Computed values

otherwise H-terminated diamond (110) surface, reaction NH2* → NH2(g) (desorption of a radical) at a surface C atom, a neighbouring C bears H, 1.07 nm² cell by r2SCAN+rVV10 → pre-cleavage C-N bond length 1.50 angstrom